{"formula": "La₅Pb₃S", "sg": "P6₃/mcm", "case": "antimony dopant on a lead site, 1 in 12", "xc": "hybrid DFT (HSE06)", "density of states within about 0.4 eV of the Fermi level [states/eV per atom]": 0.529}
{"formula": "Co₃Ni", "sg": "Pmmn", "xc": "MEAM (force field)", "remark": "without LO-TO splitting", "highest zone-center phonon frequency [cm⁻¹]": 301}
{"formula": "BaCuBi (112̄0)", "sg": "P6̄m2", "case": "11.6 Å film", "xc": "HISS", "electron affinity [eV]": 2.97}
{"formula": "Mg₂Pd₃Sb", "sg": "P3̄m1", "xc": "LDA (VWN)", "density of states within about 0.4 eV of the Fermi level [states/eV per atom]": 0.374}